Crystal, Space group, System, Functional, Remark, Surface energy [J/m2]
hexagonal Ni3Nb (0001) surface, P6_3/mmc, film 8.5 angstroms in thickness, HSE06, doubtful: it includes the strain energy of another functional's geometry, 2.29
tetragonal AuK5I4 (001) surface, I4/mmm, film 17.3 angstroms in thickness, PBEsol, -, 0.10
tetragonal PbAgSeF (100) surface, P4/nmm, film 12.3 angstroms in thickness, MS1, doubtful: it includes the strain energy of another functional's geometry, 0.33
monoclinic Ag2SiSe3 (010) surface, P2_1/c, film 6.9 angstroms in thickness, PBEsol, -, 0.24
orthorhombic Ga3ZnY4 (010) surface, Imm2, film 4.3 angstroms in thickness, HSE06, doubtful: it includes the strain energy of another functional's geometry, 1.29
rhombohedral Bi4Ga4CdS (010) surface, R3m, film 8.9 angstroms in thickness, HISS, doubtful: it includes the strain energy of another functional's geometry, 0.37
Cu2In, Cmcm, "(001) surface, 4.3 Å film", r2SCAN, -, 0.99
rhombohedral Ga2Zn2LaCa2 (11-20) surface, R-3m, film 11.1 angstroms in thickness, r2SCAN, "doubtful: the cells may differ in a second way, such as a distortion that only some of them made, so their differences needn't come from the stated change", 1.07
tetragonal AlRh2Ta (110) surface, P4/mmm, film 6.1 angstroms in thickness, r2SCAN, -, 2.55
tetragonal NiPt2CoFe6 (110) surface, P4mm, film 3.8 angstroms in thickness, HSEsol, doubtful: it includes the strain energy of another functional's geometry, 2.34
tetragonal Ni2Ba3O6 (101) surface, I4/mmm, film 7.6 angstroms in thickness, r2SCAN, -, 0.72
tetragonal Fe5Ta4Sc (110) surface, P4/mmm, film 4.3 angstroms in thickness, HISS, doubtful: it includes the strain energy of another functional's geometry, 2.26
orthorhombic Pt3W (001) surface, Pmmn, film 9.7 angstroms in thickness, EAM (force field), -, 1.97
cubic AgCo4Se8 (001) surface, F-43m, film 5.0 angstroms in thickness, HSE12, doubtful: it includes the strain energy of another functional's geometry, 0.76
tetragonal CuRh4 (110) surface, I4/m, film 4.2 angstroms in thickness, HISS, doubtful: it includes the strain energy of another functional's geometry, 2.71
CsCl-type TlSm (110) surface, -, film 13.7 angstroms in thickness, SevenNet-l3i5 (machine-learned potential), -, 0.51